{"compound": "chalcopyrite ZnSiP2", "space_group": "I-42d", "system": "(110) surface, 17.2 Å film", "method": "TPSS", "electron affinity χ [eV]": 4.57}
{"compound": "InGaSeTe", "space_group": "#160", "system": "2D sheet, number of layers: 3", "method": "HSE06@PBE", "remark": "doubtful", "electron affinity χ [eV]": 4.35}
{"compound": "InAl2BP4", "space_group": "P3m1", "system": "(11-20) surface, 9.4 Å film", "method": "PBEsol+D3", "electron affinity χ [eV]": 4.10}
{"compound": "PbS", "space_group": "#186", "system": "(101̄0) face, 14.2 Å thick", "method": "r²SCAN", "electron affinity χ [eV]": 4.11, "observed": "PbS (Fm-3m): electron affinity 4.6 eV (300 K)"}
{"compound": "HfSiC₂", "space_group": "#160", "system": "(112̄0) face, 9.9 Å thick", "method": "LDA", "electron affinity χ [eV]": 3.30}
{"compound": "ThCr2Si2-type BaZn₂P₂", "system": "(100) face, 4.0 Å thick", "method": "AM05", "electron affinity χ [eV]": 2.08}
{"compound": "α-cristobalite SiO₂", "space_group": "#92", "system": "(100) face, 7.6 Å thick", "method": "GGA-PBE", "electron affinity χ [eV]": 2.41, "observed": "SiO2 (amorphous): electron affinity 0.9 eV (298 K)"}
{"compound": "GeSiO₄", "space_group": "#4", "system": "(001) face, 21.1 Å thick", "method": "PBE+D3", "electron affinity χ [eV]": 5.07}
{"compound": "chalcopyrite ZnSnAs₂", "system": "(110) face, 6.2 Å thick", "method": "r²SCAN", "electron affinity χ [eV]": 4.85}
{"compound": "InN", "system": "(112̄0) surface slab, approximately 7 Å thick, with Al on the outermost In sites", "method": "r²SCAN", "electron affinity χ [eV]": 4.15}
{"compound": "NbVO₅", "space_group": "#8", "system": "(010) face, 5.6 Å thick", "method": "GGA-PBE", "electron affinity χ [eV]": 5.05}
{"compound": "tetragonal AgGaS₂", "system": "(110) face, 4.1 Å thick", "method": "vdW-DF", "electron affinity χ [eV]": 3.70}
{"compound": "ZrSnS₄", "space_group": "#10", "system": "2D sheet, number of layers: 2", "method": "HSE", "electron affinity χ [eV]": 6.15}
{"compound": "HfTiO4", "space_group": "P21212", "system": "(010) surface, 5.1 Å film", "method": "GGA-PBE", "electron affinity χ [eV]": 3.72}
{"compound": "LiScO₂", "space_group": "#92", "system": "(001) face, 9.9 Å thick", "method": "r²SCAN", "electron affinity χ [eV]": 1.29}
{"compound": "P", "system": "substitutional Ge (GeP) in a sheet, substituted fraction x = 1/32", "method": "HSE", "electron affinity χ [eV]": 4.97}
{"compound": "BiSbSeTe2", "space_group": "R3m", "system": "sheet, 2 layers", "method": "revPBE+D3(BJ)", "remark": "doubtful", "electron affinity χ [eV]": 4.40}
{"compound": "Y₂ScInN₄", "space_group": "#12", "system": "(010) face, 5.0 Å thick", "method": "GGA-PBE", "electron affinity χ [eV]": 2.83}
{"compound": "InAlPAs", "space_group": "R3m", "system": "(11-20) surface, 10.3 Å film", "method": "HSE", "electron affinity χ [eV]": 4.05}
{"compound": "InGaN2", "space_group": "P3m1", "system": "(11-20) surface, 6.7 Å film", "method": "RPBE", "electron affinity χ [eV]": 4.11}
{"compound": "cubic SrF2", "space_group": "Fm-3m", "system": "(111) surface, 16.6 Å film", "method": "HSE06@PBE", "electron affinity χ [eV]": 1.04}
{"compound": "ZrO₂", "system": "(001) surface slab, approximately 8 Å thick, with Sn on the outermost Zr sites", "method": "GGA-PBEsol", "electron affinity χ [eV]": 4.56}
{"compound": "SnO", "space_group": "#31", "system": "2D sheet, number of layers: 4", "method": "LDA", "electron affinity χ [eV]": 3.66, "observed": "SnO (P4/nmm): electron affinity 3.8 eV (printed film about 4 nm thick, UPS)"}
{"compound": "anatase HfO₂", "space_group": "#141", "system": "(100) face, 4.0 Å thick", "method": "GGA-PBEsol", "electron affinity χ [eV]": 2.64, "observed": "HfO2 (phase not stated): electron affinity 2.5 eV"}